Computed values

With AM05, we obtain for Cu₃AgZn₂Si₂S₈ (C2, No. 5) (remark: doubtful) a harmonic mean of the directional hole effective masses of 2.088 m_e.

With LAK, we obtain for a sheet of PbAt2 (R-3m) (2 layers) a harmonic mean of the directional hole effective masses of 1.035 m_e.

Calculations on IrSbTe (Pca2₁, No. 29) with r2SCAN (remark: doubtful) yield a harmonic mean of the directional hole effective masses of 0.292 m_e.

With r2SCAN+D4, we obtain for SrMg₃C₈ (Cm, No. 8) (remark: doubtful) a harmonic mean of the directional hole effective masses of 4.870 m_e.